formula & space group & theory & cell volume per atom [Å³/atom] \\
\hline
In$_2$GaAlP$_4$ & Cm, #8 & DFT-PBE & 23 \\